{"formula": "monoclinic Zn2GeSiN4", "sg": "P21, #4", "case": "(001)-plane biaxial strain: +0.5%", "xc": "HSE06@PBE", "theoretical band-gap energy [eV]": 4.29}
{"formula": "cubic BN", "case": "pressure: 6 GPa", "xc": "MS2", "average electron effective mass [m_e]": 0.37}
{"formula": "GaAlN2", "sg": "P3m1", "case": "+3% uniaxial strain along [0001]", "xc": "GW (G0W0@PBE)", "theoretical band-gap energy [eV]": 3.96}
{"formula": "trigonal PbSn2C3", "sg": "P3m1, #156", "case": "-3% axial strain in the [0001] direction", "xc": "GW (G0W0@PBE)", "theoretical band-gap energy [eV]": 0.31}
{"formula": "TiNiAl2", "sg": "I4/mmm", "case": "+3% uniaxial strain along [001]", "xc": "PBEsol", "total magnetic moment per atom [μB/atom]": 0.00}
{"formula": "monoclinic ordered W0.5Mo0.5Te2", "sg": "C2/m, #12", "case": "+0.75% axial strain in the [010] direction", "xc": "rev-vdW-DF2", "remark": "doubtful", "average electron effective mass [m_e]": 0.48}
{"formula": "tetragonal ordered Hf0.5Ti0.5N", "sg": "P4/mmm, #123", "xc": "PBEsol", "DOS within ~0.2 eV of E_F [states/eV per atom]": 0.416, "Fermi velocity averaged over the Fermi surface [10⁵ m/s]": 7.257}
{"formula": "orthorhombic ordered Ga0.875Al0.125Sb", "sg": "Pmm2, #25", "case": "(001)-plane biaxial strain: -0.8%", "xc": "PET-MAD-S 1.6 (machine-learned potential)", "atomic volume [Å^3/atom]": 28.8}
{"formula": "tetragonal Fe5Co4Pd", "sg": "P4/mmm, #123", "xc": "r²SCAN", "total magnetic moment per atom [μB/atom]": 2.27}
{"formula": "Ni2CoPd", "sg": "P4/mmm", "xc": "PET-OMat-S (machine-learned potential)", "atomic volume [Å^3/atom]": 12.0}
{"formula": "trigonal Na2Ga2Se3Te", "sg": "P3m1, #156", "xc": "LDA", "atomic volume [Å^3/atom]": 24.0}
{"formula": "trigonal VHfTaC3", "sg": "P3m1, #156", "case": "(0001) in-plane biaxial strain of +1.5%, no out-of-plane cell relaxation", "xc": "PET-OMAD-S (machine-learned potential)", "strain energy [meV per atom]": 9.264, "direction-averaged in-plane stress σ_ip (positive for tension) [GPa]": 9.107}